Calculated properties

- Ni_4 on NH-terminated TiN(111), NH filling every site of the next N layer: r2SCAN+rVV10 (remark: an idealized termination; this method missed its lab check; reactions weren't searched for, so a lower one may exist) ΔE (surface-bond-breaking vs lowest-energy intact configuration) -0.50 eV
- a 4-atom Nb cluster on β-Si3N4(10-10) with 4.5 NH2 and 4.5 NH per nm²: r2SCAN+rVV10 (remark: this method missed its lab check; reactions weren't searched for, so a lower one may exist) ΔE (surface-bond-breaking vs lowest-energy intact configuration) -1.78 eV
- 3-atom Mn nanocluster on a single-layer 1T-PtSe2 nanosheet: r2SCAN+rVV10 (remark: a lower structure may have been missed; this method missed its lab check; reactions weren't searched for, so a lower one may exist) ΔE (surface-bond-breaking vs lowest-energy intact configuration) -5.77 eV
- 2-atom tantalum cluster on the bare (110) surface of rutile TiO2: r2SCAN+rVV10 (remark: depends on the slab's thickness; this method missed its lab check; reactions weren't searched for, so a lower one may exist) ΔE (surface-bond-breaking vs lowest-energy intact configuration) -2.01 eV
- a 2-atom Co cluster on α-cristobalite SiO2(101) with 4.9 Si-CH3 per nm²: r2SCAN+rVV10 (remark: this method missed its lab check; reactions weren't searched for, so a lower one may exist) ΔE (surface-bond-breaking vs lowest-energy intact configuration) -1.30 eV
- a 6-atom Mn cluster on bare InP(110): r2SCAN+rVV10 (remark: this method missed its lab check; reactions weren't searched for, so a lower one may exist) ΔE (surface-bond-breaking vs lowest-energy intact configuration) -1.59 eV
- Pd_4 on bare Si(100)-p(2×2) featuring buckled surface dimers, no passivation: r2SCAN+rVV10 (remark: this method missed its lab check; reactions weren't searched for, so a lower one may exist) ΔE (surface-bond-breaking vs lowest-energy intact configuration) -0.28 eV
- cluster of 4 Mo atoms on the bare IrO2(110) surface: r2SCAN+rVV10 (remark: the thin slab distorts; this method missed its lab check; reactions weren't searched for, so a lower one may exist) ΔE (surface-bond-breaking vs lowest-energy intact configuration) -0.80 eV